DFT results

| Formula | Case | Functional | Remark | Spring constant for stretching between oxygen and the closest phosphorus atom [eV/Å²] | Spring constant for stretching between oxygen and the closest gallium atom [eV/Å²] | O–Ga stretching force constant for the 2nd nearest Ga atom [eV/Å²] | O–P stretching force constant for the 2nd nearest P atom [eV/Å²] | O–P bond-stretching force constant k (3rd closest P atom) [eV/Å²] |
|---|---|---|---|---|---|---|---|---|
| GaP | O interstitial (O(i)), neutral | DFT-PBEsol | rough, as an atom is too loosely held to be harmonic | 28.6 | 13.6 | 0.7 | 1.6 | 1.6 |